First-principles data

Compound	Symmetry	System	Theory	Remark	Defect–dislocation binding energy for q = +1, positive for attraction [eV]	Defect–dislocation binding energy for q = 0, positive for attraction [eV]
silicon (Si)	No. 227	Cl interstitial at the 90° Shockley partial dislocation, Burgers vector 1/6⟨112⟩, line along ⟨110⟩, glide plane (111), core structure: glide set, with the single-period reconstruction, one defect per 15.4 Å of line	r2SCAN meta-GGA	this method missed its lab check; the clean core has a lower form, which was corrected for	1.55	1.71